DFT results

At the r2SCAN level, the Ti-Cl pair (Ti on Ru's site and Cl off-centre on a vacant Ru site) in Ru [P6_3/mmc] (supercell size: 96 sites) (remark: not checked against measurements; may include binding to the vacancy beside Cl; only an order of magnitude, with no vibrational entropy) shows a log10 of the equilibrium pairing constant (the pairs' concentration over the product of the lone atoms', all per host atom, in dilute solution at 100 °C) of 5.7 and a log10 of the equilibrium pairing constant (the pairs' concentration over the product of the lone atoms', all per host atom, in dilute solution at 400 °C) of 3.4.
According to RPBE on rescaled r2SCAN geometries, the Ru-O pair (Ru on Ni's site and O off-centre on a vacant Ni site) in AlNi [Pm-3m] (CsCl-type structure, 108-site supercell) (remark: not checked against measurements; may include binding to the vacancy beside O; only an order of magnitude, with no vibrational entropy) has a log10 of the equilibrium pairing constant (the pairs' concentration over the product of the lone atoms', all per host atom, in dilute solution at 100 °C) of 2.6 and a log10 of the equilibrium pairing constant (the pairs' concentration over the product of the lone atoms', all per host atom, in dilute solution at 400 °C) of 2.1.